DFT results

Compound; Symmetry; Case; Functional; Remark; Result
second intermediate in the aqueous cleavage of the B-O bond of B(OH)2-OB(OH)2 (a cluster model of B2O3) by acid hydrolysis with H3O⁺; -; "3 further explicit waters, etchant at 1 mol/L, associative path; at this point: adduct"; ωB97M-V/SMD//B3LYP-D4; -; "B-O Wiberg bond order (bond to the leaving group) 0.57; IAO charge on the central B atom 0.93 e; IAO charge on the leaving O -0.62 e"
gaseous Mo(EtCp)2H; -; name: bis(ethylcyclopentadienyl)hydridomolybdenum; binary-encounter-Bethe (BEB) theory on Hartree-Fock orbitals with an ωB97M-V threshold; "not checked against measurements; Hartree-Fock's electronic state may differ from DFT's"; "Maxwellian electron-impact ionization rate coefficient at Te = 2 eV 2.1e-15 m³/s; Maxwellian electron-impact ionization rate coefficient at Te = 3 eV 1.2e-14 m³/s; Maxwellian electron-impact ionization rate coefficient at Te = 5 eV 6.1e-14 m³/s; Maxwellian electron-impact ionization rate coefficient at Te = 10 eV 2.8e-13 m³/s"
gaseous Si(CH3)2(N(CH3)2)(OSi(OSiH3)3); -; -; ωB97X-D3(BJ); -; μ_tot 2.49 D
4H-SiC; P63mc, hexagonal; silicon divacancy, at two h-type Si lattice sites, spin moment 6 μB in the -2 charge state and 5 μB in the -3 charge state, the -2 state being metastable rather than the lowest-energy form; hybrid DFT (HSE06); "the same atoms are lower as another defect; the spin is unsure; the pair isn't bound at some charges"; "ε(−2/−3) − Ev 2.04 eV; Ec − ε(−2/−3) 1.10 eV"